| crystal | symmetry | system | functional | remark | result |
|---|---|---|---|---|---|
| VMg₃O₄ | Pm3̄m | Mo-on-vanadium substitution (Mo_{V}), 1 out of 4 | hybrid DFT (HSE06) | doubtful | computed largest gap near EF 0.910 eV |
| InAg₂MgF₇ | Imma | - | hybrid DFT (HSE06) | - | computed largest gap near EF 3.399 eV; computed electronic gap between occupied and empty levels 3.399 eV |
| Al₂In₂S₃Se | - | 2D slab | DFT-LDA | - | electron band mass 0.41 m₀ |
| zinc-blende InAs | F-43m | Nb substituting for In, 25% Nb | DFT (PBEsol) | doubtful: the cell isn't fully relaxed | net spin magnetization integrated over the cell 1.623 Bohr magnetons; maximum site-projected spin moment 0.904 Bohr magnetons |
| WCo4NiSi9 | R3m | neutral Ni interstitial, 45-atom cell, from the pure elements | hybrid DFT (HSE06) | doubtful: it includes the strain energy of another functional's geometry | defect formation energy -0.1 eV |
| SnIrCa | P6̄2m | (101̄0) surface plane, 12.4 Å slab | DFT (PBEsol) | - | work function Φ 3.0 eV |
| AlZnV₄C₂ | P6̄m2 | (112̄0) surface plane, 4.3 Å slab | r2SCAN+D3(BJ) | doubtful: it includes the strain energy of another functional's geometry | γ_surf 3.1 J/m^2 |
| Al₆NP₄As | Pm | neutral missing Al atom (v_{Al}) (site 4 of 6), 48-atom supercell | hybrid DFT (HSE06) | doubtful: the moment doesn't fit the electron count, so bands are partly filled on this k-mesh | computed largest gap near EF 0.262 eV; computed electronic gap between occupied and empty levels 0.000 eV; net spin magnetization integrated over the cell 1.25 Bohr magnetons; maximum site-projected spin moment 0.381 Bohr magnetons |
| YRhH6 | R-3m | La substituting for Y, 1 in 8 | DFT (PBEsol) | - | substitution energy E_sub -0.4 eV |
| Al₈Mn₄Ca | I4/mmm | neutral missing Mn atom (v_{Mn}), 26-atom supercell | DFT (PBEsol) | doubtful | mean outward NN displacement Δr around the defect 0.022 Å; largest atomic shift in the host crystal 0.125 Å |
| ThSi2-type YSi2 | I41/amd | Hf substituting for Y, 1 in 10 | DFT (PBEsol) | - | DOS within ~0.4 eV of EF 0.420 states/eV per atom |
| Rb2GeClI3 | Immm | - | vdW-DF2 | - | K0 15 GPa |
| Ni₃Ti₃Ge₂Si | P6̄2m | (101̄0) surface plane, 16.0 Å slab | HSE12s | - | DOS within ~0.2 eV of EF 0.443 states/eV per atom |
| Cu₃TiS₄ | I4̄2m | neutral missing Cu atom (v_{Cu}) (site 1 of 2), 32-atom supercell | DFT (r2SCAN) | - | mean outward NN displacement Δr around the defect 0.018 Å; largest atomic shift in the host crystal 0.042 Å |
| Al₅Co₆Nb | Cmmm | (010) surface plane, 6.1 Å slab | hybrid DFT (HSE06) | doubtful: it includes the strain energy of another functional's geometry | γ_surf 1.8 J/m^2 |
| Cs4Cl3Br | I4/mmm | - | DFT (r2SCAN) | - | enthalpy of formation -2.2 eV/atom |
| Sn₂ZrS₂Se₄ | C2/m | 2D slab, 2-layer | mTASK | - | computed bandgap energy 1.1 eV |
| TlGaSe2 | I4/mcm | - | PBEsol+D3 | - | Hill-averaged shear modulus GH 19.88 GPa; VRH Young's modulus 50.70 GPa; C11 56.04 GPa; C12 24.26 GPa; C13 21.91 GPa; C33 98.58 GPa |
| Rh₄IrNb₅ | P4/mmm | (110) surface plane, 8.0 Å slab | hybrid DFT (HSE06) | doubtful: it includes the strain energy of another functional's geometry | γ_surf 2.8 J/m^2 |
| Pd₉Hf₂Mg | P4/mmm | - | r2SCAN+SOC | - | DOS within ~0.4 eV of EF 0.488 states/eV per atom |
| PtZrHfSe₆ | Cm | 2D slab, 2-layer | rVV10 | - | ionization potential (IP) 5.5 eV |
| Pt₅S₄Se₆ | P3m1 | neutral Li in an interstitial position (Liᵢ), 60-atom supercell, elemental reference states | HSE06+D3(BJ) | doubtful: it includes the strain energy of another functional's geometry | defect formation energy -1.2 eV |
| Ag₂P₂O₇ | C2/m | neutral missing O atom (v_{O}) (site 3 of 3), 33-atom supercell | BLYP | - | DOS within ~0.4 eV of EF 0.320 states/eV per atom |
| Al₄RhYGe₂ | R3̄m | (112̄0) surface plane, 10.2 Å slab | optB88-vdW | doubtful | DOS within ~0.2 eV of EF 0.335 states/eV per atom |